trigonal Tc₂MnKO₈ in P-3m1 by DFT-r2SCAN => λ_dip (reflectance) 590 nm, reflectivity at the dip wavelength 9 %
monoclinic AuGe₂Te₂ in C2/c by r2SCAN+rVV10 => Te 5s electron count per atom (filled states) 1.8, occupied Te 5s band center relative to the Fermi level -11.55 eV, Te 5p electron count per atom (filled states) 4.1, occupied Te 5p band center relative to the Fermi level -3.14 eV
orthorhombic PtCo₅Ti₆ in Immm by DFT-r2SCAN (remark: metallic, and in good metals electrons carry most of the heat) => B/G ratio 2.05, v_l 5.99 km/s, shear-wave speed c_s 3.25 km/s, average sound speed v_avg 3.63 km/s, Debye temperature 451 K, minimum lattice thermal conductivity 1.2 W/m·K
orthorhombic AlMgH₅ in C222₁ by DFT-r2SCAN => m_e* (DOS) 0.80 m_0, conduction band effective density of states N_c at 300 K 1.8e+19 per cm³, gap to the next-higher conduction band 0.86 eV, m_h 1.1 m_0, m_h* (DOS) 1.8 m_0, effective density of states in the valence band at 300 K 6.1e+19 per cm³
monoclinic CuPbCsS₂ in P2/c by r2SCAN+rVV10 => occupied Cu 3d band center relative to the valence band maximum -2.19 eV, S 3p electron count per atom (filled states) 4.9, occupied S 3p band center relative to the valence band maximum -2.45 eV
trigonal ZrPoS in P3m1 by r2SCAN+rVV10 => V_zz(S) 0.48 ×10²¹ V/m², quadrupole asymmetry parameter for sulfur 0.00, S NQCC (absolute value) 0.800 MHz, highest pure quadrupole resonance frequency of sulfur 0.400 MHz
Tb5Ga3 in I4/mcm by DFT-r2SCAN => bulk elastic modulus 60 GPa
monoclinic AuFrBr₄ in P2₁/c by r2SCAN+rVV10 => ΔH_f -0.86 eV/atom
rhombohedral Au₆CuBa₂Si in R-3m by DFT-r2SCAN => Drude plasma energy ħΩ_p 4.20 eV, square root of the mean-square Fermi velocity 5.99 ×10⁵ m/s, bulk resistivity × electron mean free path 18.2 ×10⁻¹⁶ Ω m², lowest plasma frequency ω_p 3.12 eV, plasma frequency along the direction where it is highest 4.65 eV, electrical resistivity times electron mean free path (ρ·λ) for transport along the best axis 15.1 ×10⁻¹⁶ Ω m²
monoclinic KNpO₁₁N₃ in C2/c by DFT-r2SCAN => μ_Np 0.79 μ_B
K2SrTh2Mo6O24 in P-1 by DFT-r2SCAN => electron effective mass m_e* at 7° from a 8.9 m_0, conduction-band effective mass at 14° to the b direction 28 m_0
C14H8Cl2N2O4 in P-1 by r2SCAN+rVV10 => m_e* (DOS) 13 m_0, conduction band effective density of states N_c at 300 K 1.2e+21 per cm³, gap to the next-higher conduction band 0.05 eV, m_h 4.8 m_0, m_h* (DOS) 5.8 m_0, effective density of states in the valence band at 300 K 3.5e+20 per cm³